PBE gives As1 Cd1 Pd5 (space group P4/mmm, no. 123) (-2.25% strain along the [001] axis, no transverse cell relaxation) a mean nearest-neighbour (NN) spacing of 2.597 Å, a shortest Pd–neighbor distance in the first coordination shell of 2.495 Å and a maximum first-shell bond length around palladium of 2.864 Å.
PBE gives Cd1 Cl1 H1 O1 (space group P63mc, no. 186) (+2.4% strain along the [11-20] axis, no transverse cell relaxation) a mean nearest-neighbour (NN) spacing of 1.748 Å, a shortest Cl–neighbor distance in the first coordination shell of 2.713 Å and a maximum first-shell bond length around chlorine of 2.879 Å.